## Sc8C2O (space group C2/m, no. 12)
SevenNet-0 (machine-learned potential) results
formation enthalpy: -0.91 eV/atom

## Mg3Y3PtCuAl (space group P3, no. 143), neutral missing Y atom (V(Y)), 27-atom host supercell, chemical potentials taken from the elemental phases
LDA results
remark: doubtful: it includes the strain energy of another functional's geometry
E_f: 3.14 eV

## LiLa2FeO6 (space group R-3), Ir substituting for Fe, 1 in 4
vdW-DF-cx results
remark: not the ground state; doubtful: it includes the strain energy of another functional's geometry
substitution energy E_sub: 2.21 eV

## In4GaBAs6 (space group P1, no. 1), neutral Ga antisite on the In site (Ga(In)) (site 4 of 4), 36-atom host supercell, chemical potentials taken from the elemental phases
r2SCAN results
E_f: -0.27 eV

## TaIr(100) surface (space group Pmma, no. 51), 13.7-Å-thick slab
SevenNet-0 (machine-learned potential) results
surface energy: 1.60 J m⁻²

## Co4NiCu (space group P-6), Zn substituting for Cu, 1 in 6
r2SCAN results
remark: doubtful: it includes the strain energy of another functional's geometry
substitution energy E_sub: -0.22 eV

## ScAuOSe (space group P21)
DD-RSH-CAM results
calculated width of the largest electronic gap close to EF: 2.433 eV
calculated highest occupied to lowest unoccupied eigenvalue gap: 2.433 eV

## Y3Ir2Pd (space group Cmmm, no. 65), neutral Pd antisite on the Y site (Pd(Y)) (8-fold site), calculated in a cell of 24 atoms
v2-sregTM results
DOS near EF (about ±0.4 eV): 0.471 states/eV per atom